{"formula": "bare buckled-dimer Si(100)-p(2×2) surface", "case": "band of the umbrella of CH3 bonded to N (mixed with the antisymmetric deformation of CH3 bonded to Si; 2 modes per cell) at the reacting site after the step SiMe3(NMe2) → SiMe3* + NMe2*, supercell cross-section 1.2 nm²", "xc": "rev-vdW-DF2", "remark": "the product may have lower forms", "mean harmonic wavenumber weighted by IR intensity [cm⁻¹]": 1413}
{"formula": "(101)-oriented alpha-cristobalite SiO2 with 4.9 Q3 Si-OH surface sites per nm²", "case": "band of the N-N stretch of NH2 bonded to Hf and N (mixed with the wag of NH2 bonded to Hf and N; one mode per cell) at the reacting site after the step O-HfCl3* + N2H4 → O-HfCl2(NHNH2)* + HCl (earlier: HfCl4 binds at O-H and loses Cl as HCl), supercell cross-section 1.6 nm²", "xc": "rev-vdW-DF2", "remark": "such values missed their lab check in r2SCAN+rVV10; the product may have lower forms", "harmonic vibrational frequency [cm⁻¹]": 882}